Compound & System & Method & Remark & Result \\
\hline
H$_{2}$ adsorbed on the Cl-precovered Al-terminated θ-CuAl$_{2}$(001) surface (9.6 Cl atoms/nm²) & surface cell area 1.46 nm² & RPBE//rev-vdW-DF2 & the same calculation in rev-vdW-DF2 missed its lab check on clean surfaces; the surface itself rearranges; the layer has a lower arrangement that the search missed; may include a further rebuilding of the surface & adsorption energy (negative if bound) -0.05 eV; change in adsorption energy from the clean surface (positive if weaker) -0.06 eV \\
Ru(cod)(CO)3 adsorbed on Ru(0001) & cod: 1,5-cyclooctadiene & optB88-vdW//rev-vdW-DF2 & the same calculation in rev-vdW-DF2 missed its lab check; a ligand is bound by another atom than usual & adsorption energy (negative if bound) -3.94 eV; formation energy (against Ru(s), CH4(g), H2O(g) and H2(g)) 9.60 eV \\
cyclo[CH(SiH3)CHCHCHCH] adsorbed on Ni-terminated δ-Ni2Si(100) (axes b < a < c) & - & optB88-vdW//rev-vdW-DF2 & the same calculation in rev-vdW-DF2 missed its lab check & adsorption energy (negative if bound) -2.86 eV; formation energy (against SiH4(g), CH4(g) and H2(g)) 3.11 eV \\
Ti(OMe)4 adsorbed on amorphous HfO2 with 6.7 OH per nm² & molecularly adsorbed at 0.84 per nm² & RPBE-D3//r2SCAN+rVV10 & not checked against measurements; one small patch, and a learned potential made the glass; counts from the monomer, though the vapour can be largely dimers; a bond of the surface opens & adsorption energy (negative if bound) -1.72 eV \\
SiH4 adsorbed on Si(100)-(2×1), with one NH2 and one H on each dimer, and every NH2 on the same side of the row & coverage 0.85 per nm², intact & r2SCAN+rVV10 & not checked against measurements & adsorption energy (negative if bound) -0.20 eV \\
SiH$_{2}$Cl$_{2}$ on fluorinated alpha-Al$_{2}$O$_{3}$(0001) with 15.3 bridge-bonded F per nm² & molecularly adsorbed at 0.73 per nm² & ωB97M-V//r2SCAN+rVV10 & not checked against measurements & adsorption energy (negative if bound) -0.30 eV \\
CO$_{2}$ adsorbate on a hydroxylated monoclinic ZrO$_{2}$(-111) surface with a bridging OH coverage of 4.5 per nm² & molecularly adsorbed at 0.75 per nm² & HSE06-D3//r2SCAN+rVV10 & not checked against measurements; a bond of the surface opens & adsorption energy (negative if bound) -1.32 eV \\
atomic hydrogen on the bare Cu(111) surface & adsorbate surface density 1.14 × 10¹⁸ m⁻² & RPA@PBEsol//r2SCAN+rVV10 & - & adsorption energy (negative if bound) -2.51 eV \\
SiMe3(NHSiMe3) adsorbed on a free sheet of graphene & molecularly adsorbed at 0.77 per nm² & r2SCAN+rVV10 & not checked against measurements & adsorption energy (negative if bound) -0.52 eV \\
benzotriazole adsorbed on amorphous Si3N4 with 4.3 NH2 and 4.3 NH per nm² & coverage 0.86 per nm², intact & RPBE-D3//r2SCAN+rVV10 & not checked against measurements; one small patch, and a learned potential made the glass; the surface is metastable, as it has a lower form & adsorption energy (negative if bound) -1.07 eV \\
cyclo[CH$_{2}$CH$_{2}$CH$_{2}$CHCH](ads) on Mo$_{3}$Si(110), Si-terminated & - & RPBE//rev-vdW-DF2 & the same calculation in rev-vdW-DF2 missed its lab check & adsorption energy (negative if bound) 0.22 eV; formation energy (against CH4(g) and H2(g)) 5.59 eV \\
CF2 adsorbed on α-cristobalite SiO2(101) with 4.9 Si-CH3 per nm² & coverage 0.61 per nm², intact & rev-vdW-DF2//r2SCAN+rVV10 & not checked against measurements; at best metastable, as a reacted form is lower in r2SCAN+rVV10 & adsorption energy (negative if bound) -0.14 eV \\
Mo(NtBu)2(NMe2)2 adsorbed on Si0.5Ge0.5(100)-(2×1), with one H on each dimer atom & molecularly adsorbed at 0.41 per nm² & ωB97M-V//r2SCAN+rVV10 & not checked against measurements; one random arrangement of the alloy & adsorption energy (negative if bound) -0.87 eV \\
MoO$_{2}$Cl$_{2}$/O-terminated TiN(111), the O filling every site of the would-be next N layer & molecularly adsorbed at 1.08 per nm² & r2SCAN+rVV10 & not checked against measurements; an idealized termination; a bond of the surface opens & adsorption energy (negative if bound) -1.21 eV \\
SiHCl$_{3}$ on a (2×1)-O overlayer at threefold hollows on W(110), θ_O = 1/2 ML & molecularly adsorbed at 0.88 per nm² & r2SCAN+rVV10 & not checked against measurements; at best metastable, as a reacted form is lower in r2SCAN+rVV10 & adsorption energy (negative if bound) -0.51 eV \\
ScCl$_{3}$(ads) on (Al,Sc)-terminated Al$_{3}$Sc(111) (Sc precoverage = 10.3 atoms/nm²) & surface cell area 1.16 nm² & rev-vdW-DF2 & this method missed its lab check on clean surfaces; it may split as it lands & adsorption energy (negative if bound) -4.29 eV; change in adsorption energy from the clean surface (positive if weaker) -1.32 eV \\
CO–MoSi$_{2}$(110) adsorption system (tetragonal substrate, molybdenum/silicon surface termination) & - & optB88-vdW//rev-vdW-DF2 & the same calculation in rev-vdW-DF2 missed its lab check & adsorption energy (negative if bound) -1.99 eV; formation energy (against CH4(g), H2O(g) and H2(g)) 0.64 eV \\
Al(CH$_{3}$)Cl$_{2}$* on Al-terminated Al$_{3}$Ta(110) & - & r2SCAN+rVV10//rev-vdW-DF2 & the same calculation in rev-vdW-DF2 missed its lab check & adsorption energy (negative if bound) -2.15 eV; formation energy (against Al(s), CH4(g), HCl(g) and H2(g)) -3.69 eV \\
atomic H adsorbed on bare anatase TiO2(001) & adsorbate surface density 0.78 × 10¹⁸ m⁻² & rev-vdW-DF2//r2SCAN+rVV10 & not checked against measurements; a self-trapped state could be lower; the gap nearly closes, so it's sensitive to the cell and method; the real surface's reconstruction is left out & adsorption energy (negative if bound) -2.90 eV; adsorption energy (against half a free H2 molecule) -0.47 eV \\
IrF$_{6}$ on the mixed aluminum/iridium-terminated IrAl (110) surface & - & RPBE//rev-vdW-DF2 & the same calculation in rev-vdW-DF2 missed its lab check; the surface itself rearranges; some starts fell apart, so it may be short-lived & adsorption energy (negative if bound) -2.59 eV; formation energy (against Ir(s), HF(g) and H2(g)) 3.37 eV \\
AlBr_ads on molybdenum (110) & - & rev-vdW-DF2 & this method missed its lab check; some starts fell apart, so it may be short-lived & adsorption energy (negative if bound) -2.73 eV; formation energy (against Al(s), HBr(g) and H2(g)) -2.35 eV \\
CH$_{4}$ adsorbed on clean Ge(100)-(2×2), primitive cell, buckled dimers & molecularly adsorbed at 0.78 per nm² & rev-vdW-DF2//r2SCAN+rVV10 & the same calculation in r2SCAN+rVV10 missed its lab check & adsorption energy (negative if bound) -0.15 eV \\
SiHCl$_{3}$ on Si-terminated C54-TiSi$_{2}$(111) & - & RPBE//rev-vdW-DF2 & the same calculation in rev-vdW-DF2 missed its lab check; an adsorbed state has a lower form, perhaps behind a barrier; a pose with a barely broken bond is lower; some starts fell apart, so it may be short-lived & adsorption energy (negative if bound) 0.21 eV; formation energy (against HCl(g), SiH4(g) and H2(g)) -1.93 eV \\
CH$_{3}$F_ads on platinum (111) & - & RPBE//rev-vdW-DF2 & the same calculation in rev-vdW-DF2 missed its lab check & adsorption energy (negative if bound) 0.13 eV; formation energy (against CH4(g), HF(g) and H2(g)) 1.34 eV \\